First-principles data

| Compound | Space group | System | Functional | Isomeric shift of iridium referred to Ir metal [mm/s] |
|---|---|---|---|---|
| BaIrSnGe | P4/nmm | 193Ir Mössbauer spectrum | r²SCAN | -0.45 |